Simulation summary

Q: What does r2SCAN+rVV10 give for a B atom (bonded to 3 F, and to O of the surface) of intact adsorbed BF3 on amorphous Al<sub>2</sub>O<sub>3</sub> with 7.2 F atoms/nm² (areal coverage of 0.90 per square nanometer) (remark: one small patch, and a learned potential made the glass; the surface is metastable, as it has a lower form; a bond of the surface opens)?
A: The shortest B–F bond length is 1.32 angstrom, the B-F bond length (max) is 1.54 angstrom, the B–O bond length to the surface is 1.43 angstrom and the z coordinate relative to the highest non-hydrogen atom of the slab without adsorbate is -0.9 angstrom.